DFT results

According to r²SCAN, ZnAu<sub>6</sub>Mn (space group C2/m) has a magnetic moment per atom of 0.00 μ_B/atom.
At the r2SCAN+U level, SrCuVO<sub>5</sub>H (space group P2<sub>1</sub>2<sub>1</sub>2<sub>1</sub>) shows a magnetic moment per atom of 0.00 μ_B/atom.
According to r2SCAN+U, FeNb2O6 (space group P21/c) has a magnetic moment per atom of 0.00 μ_B/atom.
At the r²SCAN level, AlMn<sub>6</sub>Ta<sub>5</sub> (space group Immm) shows a magnetic moment per atom of 0.15 μ_B/atom.
According to r²SCAN, Ti3Pt2In3 (space group P-62m) has a magnetic moment per atom of 0.07 μ_B/atom.
At the r²SCAN level, Ga<sub>2</sub>Co<sub>6</sub>Hf<sub>3</sub> (space group Im-3m) shows a magnetic moment per atom of 0.55 μ_B/atom.
At the r²SCAN level, YScCo2Al (space group Imm2) shows a magnetic moment per atom of 0.00 μ_B/atom.
At the r2SCAN+U level, RhCrO<sub>4</sub> (space group Cmmm) shows a magnetic moment per atom of 0.18 μ_B/atom.
According to r2SCAN+U, CaCo(CO3)2 (space group R-3) has a magnetic moment per atom of 0.00 μ_B/atom.
At the r2SCAN+U level, Co<sub>2</sub>BaCs<sub>2</sub>O<sub>6</sub> (space group C2/m) shows a magnetic moment per atom of 0.00 μ_B/atom.
According to r²SCAN, NiCr<sub>5</sub>V<sub>6</sub> (space group Immm) has a magnetic moment per atom of 0.07 μ_B/atom.
At the r2SCAN+U level, NiBiF<sub>5</sub> (space group C2/c) shows a magnetic moment per atom of 0.00 μ_B/atom.
At the r²SCAN level, Au3PoO6 (space group C2/m) shows a magnetic moment per atom of 0.00 μ_B/atom.
At the r²SCAN level, Au<sub>6</sub>PdTi<sub>2</sub> (space group C2/m) shows a magnetic moment per atom of 0.00 μ_B/atom.
At the r²SCAN level, AgMnOSe (space group P4/nmm) shows a magnetic moment per atom of 0.00 μ_B/atom.
According to r²SCAN, SnRhRuZr (space group F-43m) has a magnetic moment per atom of 0.25 μ_B/atom.
According to r2SCAN+rVV10, Cs2KSnBr6 (space group I4/m) has a magnetic moment per atom of 0.00 μ_B/atom.
At the r²SCAN level, NbVCo2Ge2 (niobium vanadium cobalt germanide) (space group Pm) shows a magnetic moment per atom of 0.00 μ_B/atom.
At the r²SCAN level, Au<sub>3</sub>CuPd<sub>12</sub> (space group P4/mmm) shows a magnetic moment per atom of 0.15 μ_B/atom.
According to r²SCAN, Sn<sub>2</sub>GaFe<sub>3</sub> (space group P6/mmm) has a magnetic moment per atom of 0.00 μ_B/atom.
At the r²SCAN level, iron tetranitride (space group C2/m) shows a magnetic moment per atom of 0.00 μ_B/atom.
According to r²SCAN, PdTaTi<sub>3</sub> (space group C2/m) has a magnetic moment per atom of 0.00 μ_B/atom.
At the r²SCAN level, NpYGe<sub>2</sub>O<sub>8</sub> (space group I-4m2) shows a magnetic moment per atom of 0.17 μ_B/atom.
Measurements on La2NiMnO6 (P21/c) find a saturation moment per atom of 0.496 μB (double perovskite, ceramic, low temperature). At the r2SCAN+U level, monoclinic lanthanum nickel manganese oxide shows a magnetic moment per atom of 0.50 μ_B/atom.
According to r²SCAN, CoGdC (space group P4<sub>2</sub>/mmc) has a magnetic moment per atom of 0.00 μ_B/atom.
According to r2SCAN+U, NpSrRbCl<sub>6</sub> (space group P-31c) has a magnetic moment per atom of 0.44 μ_B/atom.
According to r2SCAN+rVV10, Rb2FeSe3 (space group Cmcm) has a magnetic moment per atom of 0.00 μ_B/atom.
According to r²SCAN, Au<sub>2</sub>Pd<sub>8</sub>Cr (space group C2/m) has a magnetic moment per atom of 0.24 μ_B/atom.
According to r²SCAN, U<sub>2</sub>PaNiS<sub>5</sub> (space group Cmc2<sub>1</sub>) has a magnetic moment per atom of 0.75 μ_B/atom.
According to r²SCAN, Cs2NpB2O7 (space group C2/c) has a magnetic moment per atom of 0.08 μ_B/atom.
According to r²SCAN, Pt<sub>9</sub>PdFe<sub>2</sub> (space group P4/mmm) has a magnetic moment per atom of 0.84 μ_B/atom.
According to r²SCAN, Co<sub>2</sub>YLaGe<sub>2</sub>C (space group Cm) has a magnetic moment per atom of 0.00 μ_B/atom.